Calculated properties

| crystal | space group | case | method | average in-plane normal stress (+ tensile, − compressive) [GPa] |
|---|---|---|---|---|
| MoWO6 | P4mm | +1.5% biaxial strain in the (001) plane | r²SCAN | 6.557 |